DFT results

1. SiOCH model surface of methylated a-SiO2 (2.8 Si-CH3/nm², 1.4 OH/nm²), reaction O-H* + Ru(cymene)(chd) → O-Ru(chd)(cymene·H)* (Ru(cymene)(chd) = (1,3-cyclohexadiene)(p-cymene)ruthenium) at a full inhibitor layer of bis(dimethylamino)dimethylsilane (bound by SiMe2(NMe2)2 + H* → SiC4H12N* + C2H7N; 0.7 per nm²), lateral cell area: 1.45 nm²: r²SCAN+rVV10 (remark: an unconfirmed saddle; one patch of a glass that a learned potential made; the slab may have a lower form) Bader charge of the reacting O atom at the transition state -1.44 e, Bader charge of the reacting H atom at the transition state 0.42 e, Bader charge of the reacting Ru atom at the transition state 0.79 e, Bader charge of the reacting C atom at the transition state -0.16 e